Simulation summary

* Al2CuRh (P4/mmm, No. 123): GGA-PBEsol (remark: without LO-TO splitting) top zone-centre optical mode 335 cm⁻¹
* AlCuCOCl4 (P-1, No. 2): PET-OMat-S+D3(BJ) (machine-learned potential) (remark: without LO-TO splitting) top zone-centre optical mode 2123 cm⁻¹